First-principles data

formula  case  theory  remark  +1/0 trap level above the valence band edge of 4H-SiC [eV]
C interstitial near the nitrided SiO₂/4H-SiC interface on the polar faces  0.6 Å into the amorphous SiO2 from interface 2, the C face, (000-1), of 4H-SiC against nitrided SiO2, bonded to 2 C at charge +2, bonded to 1 C + 3 Si at charge -2  TASK  one site in one model; includes a wider rearrangement of the stack; its rebonding leaves an atom further out short of a bond; the defect moves or rebonds away from this site; not converged with the cell's size; the same calculation in HSE06 missed its lab check  0.98